First-principles data

crystal & symmetry & case & theory & result \\
\hline
SrAg$_2$Au & I4/mmm & - & r2SCAN-L & formation energy -0.25 eV/atom \\
CoNi$_3$Si$_4$ & Pm & (011) facet & RPBE & adsorption energy of N by RPBE 0.30 eV \\